{"formula": "L12 InPt₃", "xc": "r²SCAN", "α_sol (flat surface) [%]": 38, "LSPR quality factor −ε′/ε″ (λ = 633 nm)": 0.00, "reflectance R at λ = 633 nm [%]": 64, "visible light transmission (VLT) at 10 nm film thickness [%]": 12, "absolute reflectance anisotropy between polarizations at 633 nm [points]": 0, "average interband ε2 from 800 to 2500 nm": 26.8}
{"formula": "InHgBa", "sg": "No. 44", "xc": "r²SCAN", "α_sol (flat surface) [%]": 44, "LSPR quality factor −ε′/ε″ (λ = 532 nm)": 0.25, "reflectance R at λ = 532 nm [%]": 53, "visible light transmission (VLT) at 10 nm film thickness [%]": 28, "absolute reflectance anisotropy between polarizations at 532 nm [points]": 18}